Computed values

[HSE06] RbNa2Bi (Fm-3m): calculated electronic band gap = 0.40 eV
[r2SCAN+D3(BJ)] La2CuAuZn4SnGe (Amm2): DOS within ~0.4 eV of E_F = 0.372 states/eV per atom, enthalpy of mixing ΔH_mix from the Amm2 end members La2CuAuZn4Ge2 and La2CuAuZn4Sn2 = -2.318 meV per atom
[MACE-MPA-0 (machine-learned potential)] YNiHgSi2 (I-4m2): softest optical mode frequency at q = 0 (negative if unstable) = 57.25 cm⁻¹
[PBEsol] Ca2NI (P63/mmc): softest optical mode frequency at q = 0 (negative if unstable) = 52.22 cm⁻¹, one-third of the trace of the high-frequency dielectric tensor = 5.849, n_∞ (orientational average) = 2.418, birefringence Δn (n_e − n_o) = 0.014